DFT results

formula, symmetry, theory, result, experiment
LaTcNiSi₂, "I4̄m2, tetragonal", DFT-r2SCAN, interband ε2 (3 eV) 11; interband ε2 (5 eV) 8.2, -
MoGa₄, "Im3̄m, cubic", DFT-r2SCAN, colour CIELAB (L*) 74; colour CIELAB (a*) -6; colour CIELAB (b*) 2; colour CIELAB (C*) 6, -
MnAsO4, Pnma, DFT-HSE06, calculated band gap 2.93 eV, -
NiSb₃(PO₄)₆, "R3, rhombohedral", r²SCAN+U, site moments (Ni) 2.18 μB, -
Er6Cu16Al7, Fm-3m, DFT-r2SCAN, unscreened plasma energy of free electrons 2.38 eV; lowest plasmon 14.85 eV; plasmonic quality −ε1/ε2 at 633 nm 0.61; sunlight absorbed by an opaque piece 35 %; daylight through a 10 nm film 32 %; mean interband ε2 from 800 to 2500 nm 59, -
NaPb₂CeS₄, "P2/m, monoclinic", r²SCAN+rVV10, "sizes of spin moments (with spin-orbit coupling, Ce) 0.94 μB", -
CdIn2Se4, I-42m, DFT-HSE06, calculated band gap 1.66 eV, CdIn2Se4 (phase not stated): band gap = 1.55 eV (298 K)
VPd3Pt4, I4/mmm, DFT-r2SCAN, plasma frequency 3.58 eV; rms Fermi velocity 2.38 ×10⁵ m/s; resistivity times mean free path 10.8 ×10⁻¹⁶ Ω m²; lowest plasma frequency 2.60 eV; highest plasma frequency 3.99 eV; resistivity times mean free path along best axis 9.21 ×10⁻¹⁶ Ω m², -
C₂H₃BF₄LiN, "P2₁/c, monoclinic", r²SCAN+rVV10, electron mass within layers 10 m_e; electron density of states mass 10 m_e; effective density of conduction states at 300 K 8.3e+20 per cm³; distance to the next conduction band 0.00 eV; hole mass 17 m_e; hole mass within layers 18 m_e, -
YAgSnS3, C2/m, DFT-r2SCAN, mean Bader charge (Ag) 0.38 e; mean Bader charge (Y) 2.01 e; mean Bader charge (Sn) 1.14 e; mean Bader charge (S) -1.18 e, -
YbHgSn, "P6₃mc, hexagonal", DFT-r2SCAN, states at the Fermi level 0.23 per eV per atom, -
BaLaPd₂Sn₄, "Amm2, orthorhombic", DFT-r2SCAN, reflectance (450 nm) 45 %; reflectance (550 nm) 48 %; reflectance (633 nm) 47 %; reflectance (650 nm) 48 %, -